Calculated properties

Compound & Symmetry & System & Functional & Remark & Relaxation energy (charge 0, from the geometry of charge -1) [eV] & Huang Rhys factor (charge 0, from the geometry of charge -1) & Effective phonon energy (charge 0, along the 0/-1 configuration coordinate) [meV] & Relaxation energy (charge -1, from the geometry of charge 0) [eV] & Huang Rhys factor (charge -1, from the geometry of charge 0) & Effective phonon energy (charge -1, along the 0/-1 configuration coordinate) [meV] \\
\hline
monoclinic HfO$_2$ & No. 14 & Nb-on-Hf substitution (Nb$_{Hf}$), μ$_{tot}$(q = 0) = 1 μB, μ$_{tot}$(q = -1) = 2 μB & HSE06 & such values missed their lab check & 0.92 & 16 & 50 & 0.90 & 16 & 48 \\